Computed values

When W(110) bonded to Nb<sub>2</sub>O<sub>5</sub>(110) (B-type pentoxide type) is calculated with r2SCAN+rVV10 with HSE06 band edges, the n-type Schottky barrier is 0.414 eV.
When a ZnF<sub>2</sub>(110)/MgF<sub>2</sub>(110) stack is calculated with r2SCAN+rVV10, the ideal work of separation (W<sub>sep</sub>) is 1.63 J/m^2, the shortest interatomic distance across the interface is 1.97 Å and the interfacial dipole shift is 0.0715 eV.
We ran r2SCAN+rVV10 with HSE06 band edges on the RuO<sub>2</sub>(110)/CaO(100) contact, coincidence cell 2 (remark: this method failed a lab check: a barrier's change between two metals on one substrate) and found that its n-type Schottky barrier is 4.40 eV and its p-type Schottky barrier is 0.911 eV.
When V6CN2 (space group P312) (partner: Mg(0001)) is calculated with r2SCAN+rVV10, the interfacial adhesion work W<sub>adh</sub> with Mg(0001) at the r²SCAN+rVV10 level is 3.01 J/m^2 and the wetting ratio W<sub>ad</sub>/2γ with Mg(0001) (r²SCAN+rVV10) is 2.13.